DFT results

formula; space group; system; functional; result; lab value
zinc-blende gallium arsenide; F-43m; ε_[110] = +1%, uniaxial; DFT-PBE; "ρ 4.980 g cm⁻³; average nearest-neighbor distance 2.498 Å; shortest center-to-vertex distance in the As coordination polyhedron 2.498 Å; maximum first-shell bond length around arsenic 2.506 Å; ⟨ε_⊥⟩ -0.226 %"; unstrained GaAs (zincblende, F-43m): density = 5.32 g/cm³ (300 K)
silver gallium sulfide; Pmn2_1; -; DFT-PBEsol; "ρ 4.673 g cm⁻³; average nearest-neighbor distance 2.309 Å"; AgGaS2 (chalcopyrite, I-42d): density = 4.72 g/cm³ (X-ray)
In2Pt; Fm-3m; -; DFT-PBE; "ρ 10.37 g cm⁻³; average nearest-neighbor distance 2.806 Å; lattice parameter a 6.479 Å; In-site bond length averaged over the 4 nearest neighbours 2.806 Å"; density = 10.94 g/cm³ (damiaoite, given as specific gravity), a = 6.36 Å (CaF2 type)
cesium lithium chromate; F-43m; -; DFT-PBE; "ρ 3.051 g cm⁻³; average nearest-neighbor distance 1.944 Å; lattice parameter a 8.228 Å; Cr-site bond length averaged over the 4 nearest neighbours 1.652 Å"; -